Simulation summary

Within HISS, interstitially incorporated H close to where an amorphous HfO2 film meets a single layer of WSe2 (0.4 Å into the monolayer WSe2 from interface 1, bonded to 1 O at charge +1, bonded to 1 Hf at charge -1) (remark: one site in one model; its depth differs with its charge; the same calculation in HSE06 missed its lab check) is found to have a +1/-1 transition energy above the valence-band top of single-layer WSe2 of 1.39 eV.